First-principles data

formula & symmetry & system & theory & mean atomic volume [A^3/atom] \\
\hline
ZnCr & P4/nmm & magnetic moments in a 90° spiral & r2SCAN & 12.7 \\
PbHgBa & P6$_3$/mmc & - & r2SCAN & 35.6 \\